compound	case	functional	remark	initial-state Ga 1s binding-energy shift (relative to its element's mean in the defect-free film) [eV]	initial-state Ga 1s binding-energy shift (relative to the same atom without the defect) [eV]
amorphous InGaZnO4	Ga atom (bonded to 4 O; 3.09 Å from the defect) at interstitial H (charge +1; as a hydroxyl; nearest metals Zn at 2.3 Å, Ga at 2.4 Å, Zn at 2.8 Å, In at 3.0 Å and Ga at 3.1 Å)	r²SCAN	not checked against measurements; a learned potential made the glass; the structure isn't a minimum in HSE06; includes a lasting rearrangement of the glass; without the cell's charged background, about 0.2 eV higher per unit of positive charge; with the core hole its sign may differ	0.02	0.04